With DFT-r2SCAN, we obtain for TlCrO₄ in Pnma a valence-band separation Ev1 − Ev2 of 0.00 eV.
With DFT-r2SCAN, we obtain for CuGaGeS4 in I-4 a valence-band separation Ev1 − Ev2 of 0.00 eV.
Calculations on NaSrBiO₃ in P2₁/m with DFT-r2SCAN yield a valence-band separation Ev1 − Ev2 of 0.10 eV.
Calculations on Ca₅(BO₃)₃F in Cm with DFT-r2SCAN yield a valence-band separation Ev1 − Ev2 of 0.16 eV.
Calculations on Sr3SiP4 in Pnma with DFT-r2SCAN yield a valence-band separation Ev1 − Ev2 of 0.00 eV.
Calculations on ternary skutterudite Ge₃Ir₂Se₃ in R3̄ with DFT-r2SCAN yield a valence-band separation Ev1 − Ev2 of 0.82 eV.
With DFT-r2SCAN, we obtain for Ba₂PbO₃ in P1̄ a valence-band separation Ev1 − Ev2 of 0.03 eV.
With r2SCAN+rVV10, we obtain for CsCl₅ in C2/m a valence-band separation Ev1 − Ev2 of 0.01 eV.